Computed values

Task: estimate the PBEsol result for the (001) facet of tetragonal Mn2As (No. 129) (6.3 Å slab).
Answer: work function 3.87 eV

Task: estimate the LDA result for the (001) facet of orthorhombic MoGe2 (4.3 Å slab).
Answer: work function 4.08 eV

Task: estimate the PBEsol result for the (110) facet of L21 MnCo2Si (7.9 Å slab).
Answer: work function 4.90 eV

Task: estimate the PBE result for the (10-10) facet of hexagonal Hf2S (No. 194) (11.7 Å slab).
Answer: work function 3.93 eV

Task: estimate the PBE result for a film with its surfaces parallel to the (001) planes of GdN (ca. 10 Å thick).
Answer: work function 2.64 eV

Task: estimate the r²SCAN result for the (110) facet of anatase IrO2 (6.8 Å slab).
Answer: work function 5.81 eV

Q: What does PBEsol give for the (100) facet of orthorhombic ordered W0.5Mo0.5 (No. 65) (6.3 Å slab)?
A: The work function is 4.10 eV.

Task: estimate the WC result for the (110) facet of tetragonal TaP (No. 109) (5.9 Å slab) (remark: doubtful).
Answer: work function 4.08 eV

Task: estimate the PBE result for the (100) surface of Ti2NbN3 (C2/m) (19.4 Å film).
Answer: work function 2.96 eV

Task: estimate the r²SCAN+rVV10 result for the (001) facet of rock salt ZrN (No. 225) (15.9 Å slab).
Answer: work function 2.23 eV
In experiments on ZrN (Fm-3m), the work function is 3.9 eV.

Task: estimate the PBEsol result for the (001) facet of rutile WO2 (No. 136) (8.0 Å slab).
Answer: work function 3.61 eV
As measured, WO2 (P21/c) has a work function of 4.95 eV.

Q: What does PBEsol give for a V_{N}× center in a sheet of Al2BN3 (supercell size: 24 atoms)?
A: The work function is 2.57 eV.